Calculated properties

Crystal & Symmetry & Case & Method & Remark & Result \\
\hline
luzonite Ga3AlAs4 & P-43m & Pt_{Al} center, ordered alloy & HSE06 & - & r_min(Pt–As), charge state q = +1 2.40 Å; platinum displacement from the lattice site in the +1 charge state 0.23 Å; r_min(Pt–As), charge state q = 0 2.40 Å; platinum displacement from the lattice site in the 0 charge state 0.21 Å; r_min(Pt–As), charge state q = -1 2.42 Å; platinum displacement from the lattice site in the -1 charge state 0.00 Å \\
GeAsSe & Pnna & Pt_{i} center & HSE06 & this charge state isn't settled & r_min(Pt–As), charge state q = +4 2.42 Å; r_min(Pt–As), charge state q = +2 2.38 Å; r_min(Pt–As), charge state q = +1 2.38 Å; r_min(Pt–As), charge state q = 0 2.37 Å; r_min(Pt–As), charge state q = -2 2.37 Å \\